otherwise clean AlAs(110) surface, reaction SiH3* → SiH2* + H* (decomposition of an adsorbed fragment; the group's H moves to a surface Al atom that is two bonds from its site, and its Si atom bonds to a surface As atom that is three or more bonds from its site) at two bonded surface atoms (Al-SiH3 and As-H), 1.36 nm² surface cell | r2SCAN+rVV10 | saddle-point distance R(H···Al) of the bond formed in the reaction 1.74 Å | saddle-point distance R(Si···As) of the bond formed in the reaction 2.89 Å | saddle-point distance R(Si···H) of the bond broken in the reaction 1.97 Å | imaginary wavenumber of the transition state (lower limit) 365 cm^-1